Calculated properties

At the derived from the study of a defect (r2SCAN, against HSE06's band edges), and from the study of self-trapping (r2SCAN, with the carrier's self-interaction removed) level, an interstitial H atom in O12 Si5 Ti1 in #5 shows an energy change on substituting a proton for a hole of -1.74 eV.

At the derived from the study of a defect (r2SCAN, against HSE06's band edges), and from the study of self-trapping (r2SCAN, with the carrier's self-interaction removed) level, scheelite-type BaWO4 in I41/a shows an energy change on substituting a proton for a hole of -1.35 eV.

At the derived from the study of a defect (r2SCAN, against HSE06's band edges), and from the study of self-trapping (r2SCAN, with the carrier's self-interaction removed) level, Ca1 O7 Ti3 in #11 shows an energy change on substituting a proton for a hole of -1.57 eV.

According to derived from the study of a defect (r2SCAN, against HSE06's band edges), and from the study of self-trapping (r2SCAN, with the carrier's self-interaction removed), Ba1 Ge3 O7 in #4 has an energy change on substituting a proton for a hole of -1.72 eV.

According to derived from the study of a defect (r2SCAN, against HSE06's band edges), and from the study of self-trapping (r2SCAN, with the carrier's self-interaction removed), interstitial H in tetragonal LaVO4 in I41/amd has an energy change on substituting a proton for a hole of -1.76 eV.

According to derived from the study of a defect (r2SCAN, against HSE06's band edges), and from the study of self-trapping (r2SCAN, with the carrier's self-interaction removed), an interstitial H atom in Be2 Nd2 O5 in #15 has an energy change on substituting a proton for a hole of -1.26 eV.

At the derived from the study of a defect (r2SCAN, against HSE06's band edges), and from the study of self-trapping (r2SCAN, with the carrier's self-interaction removed) level, O7 Sr1 Ti3 in #11 shows an energy change on substituting a proton for a hole of -1.60 eV.

At the derived from the study of a defect (r2SCAN, against HSE06's band edges), and from the study of self-trapping (r2SCAN, with the carrier's self-interaction removed) level, an interstitial H atom in Ga3 O5 Rb1 in #51 shows an energy change on substituting a proton for a hole of -1.47 eV.

According to derived from the study of a defect (r2SCAN, against HSE06's band edges), and from the study of self-trapping (r2SCAN, with the carrier's self-interaction removed), Bi3 O7 V1 in #2 has an energy change on substituting a proton for a hole of -1.20 eV.

According to derived from the study of a defect (r2SCAN, against HSE06's band edges), and from the study of self-trapping (r2SCAN, with the carrier's self-interaction removed), Ga3 In1 O6 in #2 has an energy change on substituting a proton for a hole of -1.65 eV.

At the derived from the study of a defect (r2SCAN, against HSE06's band edges), and from the study of self-trapping (r2SCAN, with the carrier's self-interaction removed) level, Ga1 Na1 O4 Si1 in #146 shows an energy change on substituting a proton for a hole of -1.26 eV.